Simulation summary

Q: What does SevenNet-l3i5 (machine-learned potential) give for a neutral As vacancy in MoAs in P63/mmc (32-atom cell, Mo-rich)?
A: The formation energy E_f is 1.3 eV.

Task: estimate the PBE+D3(BJ) result for a (112̄0)-oriented ordered In₀.₅Ga₀.₅N surface in P3m1 (8.4 Å film) (remark: doubtful: it includes the strain energy of another functional's geometry).
Answer: E_surf 1.6 J m⁻²

Task: estimate the rev-vdW-DF2 result for SnPtS₂Se₂ in Pm.
Answer: calculated minimum direct band gap 0.592 eV

Q: What does PBEsol give for a (110) slab of vanadium cobalt silicide VCoSi in F4̄3m (9.6 Å film) (remark: doubtful: it includes the strain energy of another functional's geometry)?
A: The E_surf is 2.9 J m⁻².